Calculated properties

- Nb2WS5Se (space group #8): HSE06+D3(BJ) calculated band-gap energy 0.0 eV
- Zr4RuRh (space group P4/mmm), (101) surface, 15.6 Å film: HSE06 hybrid DFT calculated band-gap energy 0.0 eV
- VSnS4 (space group #14): HSE12 calculated band-gap energy 0.0 eV
- Rb2NaP(10-10) surface (space group #194), 13.7-Å-thick slab: r2SCAN+SOC (remark: doubtful: the gap is so narrow that the bands may be crossed or inverted) calculated band-gap energy 0.0 eV
- KSn2S4 (space group #8): HSE06 hybrid DFT calculated band-gap energy 2.6 eV
- NbCuAl(110) surface (space group #107), 8.1-Å-thick slab: HSE06 hybrid DFT calculated band-gap energy 0.0 eV
- LaHCl2 (space group #160), ultrathin sheet, 3L: HISS+SOC calculated band-gap energy 6.3 eV
- TiS2I2 (space group P-1): HSE06+D3 calculated band-gap energy 1.7 eV
- Y6C2NTe3 (space group C2/m): HSE06 hybrid DFT calculated band-gap energy 0.0 eV
- Cu2GaAlS4 (space group Fmm2): SCAN calculated band-gap energy 1.3 eV
- LaPtRhGe2 (space group P4/nmm), (100) surface, 4.3 Å film: HSE06 hybrid DFT calculated band-gap energy 0.0 eV
- L12 AgCu3(111) surface (space group #221), 6.4-Å-thick slab: rev-vdW-DF2 calculated band-gap energy 0.0 eV
- Y4N2S2Se (space group C2/m), (010) surface, 3.8 Å film: DFT (PBEsol) calculated band-gap energy 2.3 eV
- TiTa2W8, film, in (001) orientation,, ca. 14 Å thick, in the ordered crystal's own setting, outermost W sites occupied by Nb: HSE06 hybrid DFT calculated band-gap energy 0.0 eV
- Ba2NiF6(10-10) surface (space group #164), 9.9-Å-thick slab: HSE12s calculated band-gap energy 6.3 eV
- In2GaAsSb2(100) surface (space group #119), 11.0-Å-thick slab: r2SCAN+D3(BJ) calculated band-gap energy 0.7 eV
- BaY2S3 (space group P-3m1), (10-10) surface, 13.8 Å film: HSE06 hybrid DFT calculated band-gap energy 0.0 eV
- Cd2STe (space group Pmc21), (010) surface, 7.5 Å film: DFT (PBEsol) calculated band-gap energy 0.9 eV
- SiSSe (space group P21/c): HSE06+D3 calculated band-gap energy 3.9 eV
- Sr4Ni4Sn2SiGe5 (space group #8): HSEsol calculated band-gap energy 0.0 eV
- Ag3CuAl2 (space group P4mm), (110) surface, 4.3 Å film: DFT (PBEsol) calculated band-gap energy 0.0 eV
- Ca3RhIn3Ge2 (space group #189): SOGGA calculated band-gap energy 0.0 eV
- Sn2NiF6(10-10) surface (space group #147), 20.3-Å-thick slab: PBEsol+DMFT calculated band-gap energy 4.7 eV
- Ru3Ga2Al (space group Cmmm), (100) surface, 8.4 Å film: HSE06 hybrid DFT calculated band-gap energy 0.0 eV